First-principles data

GW (G₀W₀@r2SCAN) run on Ba5Bi2O2 (space group P4/mmm) finished: calculated band gap = 1.07 eV
r2SCAN run on TiMo3Fe8 (space group P3m1) finished: states at the Fermi level per eV per atom of its element (Ti 3d) = 0.77, states at the Fermi level per eV per atom of its element (Mo 4d) = 0.97, states at the Fermi level per eV per atom of its element (Fe 3d) = 0.50
r2SCAN run on Mg6Pt2In (space group Immm) finished: states at the Fermi level per eV per atom of its element (Pt 5d) = 0.17, states at the Fermi level per eV per atom of its element (In 5s) = 0.067, states at the Fermi level per eV per atom of its element (In 5p) = 0.66
r2SCAN+rVV10 run on Bi3AsSe3 (space group P21/m) finished: bulk modulus = 30 GPa
r2SCAN+rVV10 run on C12H12Br4CuN2 (space group P-1) finished: field gradient Vzz (N) = -5.35 ×10²¹ V/m², field gradient's asymmetry (N) = 0.13, quadrupole coupling size (N) = 2.64 MHz, highest NQR line (N) = 2.07 MHz, field gradient Vzz (Cu) = -3.99 ×10²¹ V/m², field gradient's asymmetry (Cu) = 0.14
r2SCAN run on ZnSc2S4 (space group Pnma) finished: mean Bader basin volume (Zn) = 12.9 Å³, mean Bader basin volume (Sc) = 10.2 Å³, mean Bader basin volume (S) = 27.9 Å³
r2SCAN run on MnIrO4 (space group I41md), iridium-193 Mössbauer spectra finished: isomer shift against Ir metal (Ir) = -0.73 mm/s
r2SCAN run on Zr3PdPt2Ga2Al (space group Amm2) finished: bulk modulus = 162 GPa
r2SCAN run on ordered Sr0.5Ca0.5Sn3 (space group P4/mmm) (remark: metallic, and in good metals electrons carry most of the heat) finished: bulk over shear modulus = 1.81, longitudinal sound speed = 3.60 km/s, transverse sound speed = 2.03 km/s, mean sound speed = 2.26 km/s, Debye temperature = 223 K, minimum lattice thermal conductivity = 0.47 W/(m K)
r2SCAN run on Sc2RuGe2 (space group P4/mbm) finished: resistivity times mean free path along worst axis = 36.7 ×10⁻¹⁶ Ω m²
r2SCAN run on Ca3Zn4Ga2 (space group C2/m) finished: absorption of a small sphere in water (400 to 700 nm) = 32 μm²/μm³, absorption of a small sphere in water (700 to 1350 nm) = 3.9 μm²/μm³
HSE06 run on CsPuO2(CO3) (space group P63/mmc) finished: calculated least direct gap = 4.62 eV